Calculated properties

r²SCAN+rVV10//rev-vdW-DF2 predicts that the reaction Rh(CH2CHCHCH2)(Cp)* + H* → Rh(CH2CHCHCH2)* + CpH* on Rh(111) precovered with 12.7 H per nm² (periodic surface cell of 1.57 square nanometres) (remark: the same calculation in rev-vdW-DF2 missed its lab check on clean surfaces' barriers; the clean surface's value is doubtful; the barrier may be too low, as DFT didn't follow the whole path; the slab's lower magnetic state isn't used; the clean surface's cell may differ in width) has a ΔEa,app (covered − clean), with gas-phase reference states of 0.14 eV.
r²SCAN+rVV10//rev-vdW-DF2 predicts that the reaction Ru(cymene)(chd)* + O* → Ru(cyclo[CH2CHCHCHCHCH])(cymene)* + OH* on Ru(0001) precovered with 7.5 O per nm² (1.59 nm² cell, chd: 1,3-cyclohexadiene, cymene: p-cymene) (remark: the same calculation in rev-vdW-DF2 missed its lab check on clean surfaces' barriers; it binds differently on the clean surface; the clean surface's cell may differ in width) has a ΔEa,app (covered − clean), with gas-phase reference states of 0.16 eV.
RPBE//rev-vdW-DF2 gives the reaction MoO2(acac)2* → MoO2(CH3C(O)CC(CH3)O)(acac)* + H* on Mo(110) precovered with 14.3 Zn per nm² (1.75 nm² cell, acac: acetylacetonate) (remark: it binds differently on the clean surface) a ΔEa,app (covered − clean), with gas-phase reference states of 4.47 eV.
rev-vdW-DF2 gives the reaction Ir(CH2CHCHCH2)(Cp)* + O* → Ir(cyclo[CCHCHCHCH])(CH2CHCHCH2)* + OH* on Ir(111) precovered with 7.4 O per nm² (periodic surface cell of 1.61 square nanometres) (remark: this method missed its lab check on clean surfaces' barriers; the clean surface's cell may differ in width) a ΔEa,app (covered − clean), with gas-phase reference states of 0.57 eV.
RPBE//rev-vdW-DF2 predicts that the reaction Ni(tmeda)Cl2* → NiCl2* + tmeda* on Ni/Si-terminated NiSi(111) precovered with 2.6 Si per nm² (1.54 nm² cell, tmeda: tetramethylethylenediamine) (remark: the saddle has no imaginary mode on a rigid slab; the surface itself rearranges; the clean surface's value is doubtful; DFT didn't follow the whole path; may be bound too weakly, as this method favours another spin; further bonds break past the saddle; it binds differently on the clean surface) has a ΔEa,app (covered − clean), with gas-phase reference states of 0.56 eV.
RPBE//rev-vdW-DF2 predicts that the reaction WOCl4* → WOCl3* + Cl* on Si-terminated tetragonal WSi2(112) precovered with 6.4 Cl per nm² (1.24 nm² cell) (remark: the layer has a lower arrangement that the search missed; the surface itself rearranges; may include a further rebuilding of the surface; the clean surface was searched harder than the layer; only an estimate, as no saddle converged; it binds differently on the clean surface; the clean surface's value is doubtful) has a ΔEa,app (covered − clean), with gas-phase reference states of 2.01 eV.
r²SCAN+rVV10//rev-vdW-DF2 predicts that the reaction Co(tmeda)Cl2* → CoCl2* + tmeda* on Si-terminated CoSi2(111) precovered with 8.1 Cl per nm² (1.49 nm² cell, tmeda: tetramethylethylenediamine) (remark: the same calculation in rev-vdW-DF2 missed its lab check on clean surfaces' barriers; the surface itself rearranges; the clean surface was searched harder than the layer; only an estimate, as no saddle converged; it binds differently on the clean surface) has a ΔEa,app (covered − clean), with gas-phase reference states of 2.93 eV.
optB88-vdW//rev-vdW-DF2 gives bond cleavage in SiH₄* yielding SiH₃* and H* on the Co/Si-terminated (100) facet of CoSi decorated with Si adatoms at 13.7 nm⁻² (periodic surface cell of 1.17 square nanometres) (remark: the same calculation in rev-vdW-DF2 missed its lab check on clean surfaces' barriers; it binds differently on the clean surface; the clean surface's value is doubtful) a ΔEa,app (covered − clean), with gas-phase reference states of 1.34 eV.
optB88-vdW//rev-vdW-DF2 predicts that TiCl₄* → TiCl₃* + Cl* on the Al-terminated Al₃Ti(110) surface with 5.7 C₂H₅/nm² preadsorbed (periodic surface cell of 1.4 square nanometres) (remark: the same calculation in rev-vdW-DF2 missed its lab check on clean surfaces' barriers; the program warned about an electronic state; the layer rearranges into a higher form than its reference, and a lower one may exist; only an estimate, as no saddle converged; it binds differently on the clean surface) has a ΔEa,app (covered − clean), with gas-phase reference states of 2.62 eV.
r²SCAN+rVV10//rev-vdW-DF2 predicts that the reaction Cu(acac)2* → Cu(acac)* + acac* on Al-terminated θ-CuAl2(001) precovered with 1.6 acac per nm² (1.83 nm² cell, acac: acetylacetonate) (remark: the same calculation in rev-vdW-DF2 missed its lab check on clean surfaces' barriers; the saddle has no imaginary mode on a rigid slab; the surface itself rearranges; the layer rearranges into a higher form than its reference, and a lower one may exist; the saddle is mainly another motion than the bond's breaking; the clean surface's value is doubtful) has a ΔEa,app (covered − clean), with gas-phase reference states of 0.30 eV.
RPBE//rev-vdW-DF2 gives the reaction Si3H8* → SiH3SiH2SiH2* + H* on Si-terminated MnP-type RhSi(011) (axes b < a < c) precovered with 4.4 CH2CHCH2 per nm² (periodic surface cell of 1.58 square nanometres) (remark: the layer rearranges into a higher form than its reference, and a lower one may exist; the clean surface was searched harder than the layer; it binds differently on the clean surface) a ΔEa,app (covered − clean), with gas-phase reference states of 2.53 eV.
r²SCAN+rVV10//rev-vdW-DF2 gives SiCl₄* → SiCl₃* + Cl* on the Si-terminated Mo₃Si(110) surface with 3.7 N(CH₃)₂/nm² preadsorbed (periodic surface cell of 1.35 square nanometres) (remark: the same calculation in rev-vdW-DF2 missed its lab check on clean surfaces' barriers; the search may have missed a lower arrangement of the layer; DFT didn't follow the whole path; the clean surface's value is doubtful) a ΔEa,app (covered − clean), with gas-phase reference states of 0.95 eV.